Computed values

In2PAs [P3m1], -0.5% uniaxial strain along [0001] / DFT (PBEsol) (remark: doubtful: the gap is so narrow that the bands may be crossed or inverted) / calculated direct band gap: 0.094 eV
MgGeNP [No. 156], uniaxial strain ε = +1% along [11-20] / optB88-vdW / calculated direct band gap: 1.934 eV
In4GaAlN6 [No. 156] / r2SCAN meta-GGA / calculated direct band gap: 0.695 eV
In2GaAl3N6 [No. 8], -2.4% (001) biaxial strain / PBE0@PBE / calculated direct band gap: 3.389 eV